{"compound": "ordered CuTe₀.₂₅S₀.₇₅", "space_group": "Pmn2₁", "method": "HSE", "calculated Eg [eV]": 0.0}
{"compound": "CdSe2O5", "space_group": "C2/c", "method": "r²SCAN", "crystal density [g/cc]": 4.79, "signed distance to the hull of all other phases (positive above) [meV atom⁻¹]": -11, "cohesive energy (E_coh) [eV atom⁻¹]": 3.52}
{"compound": "Cr₃AlMn₂Se₈", "space_group": "R3̄m", "method": "r²SCAN", "phonon mean free path at 50% cumulative lattice thermal conductivity at 300 K (BTE, r2SCAN) [nm]": 102.1, "r2SCAN BTE 4ph share of heat-carrying phonon scattering at T = 300 K [%]": 4.7}
{"compound": "In₃AsSe₆", "space_group": "P1̄", "method": "Boltzmann equation in r2SCAN+rVV10", "relative coherence contribution to the lattice thermal conductivity at 300 K (BTE, r2SCAN) [%]": 19.62, "κL anisotropy (max/min) at 300 K from the r²SCAN phonon BTE": 2.30, "smallest principal value of the lattice thermal conductivity tensor at 300 K from the Boltzmann transport equation with r²SCAN [W/m-K]": 0.58, "mean fractional phonon linewidth at T = 300 K from r²SCAN Boltzmann transport calculations [%]": 3.72, "κl,avg (300 K, phonon BTE, r2SCAN) [W/m-K]": 0.91}
{"compound": "CaMnGe", "space_group": "P4/nmm", "method": "r²SCAN", "magnetization M [μ_B/atom]": 0.0}
{"compound": "maslovite (PtBiTe)", "system": "(210) surface plane", "method": "r2SCAN+rVV10", "E_surf [J/m²]": 0.7}
{"compound": "AgPt₇Sb₂", "space_group": "I4/mmm", "method": "r²SCAN", "elastic shear modulus [GPa]": 53, "elastic modulus (E) [GPa]": 146}
{"compound": "L-Mg₂NF (101) surface", "method": "r²SCAN", "E_surf [J/m²]": 1.1}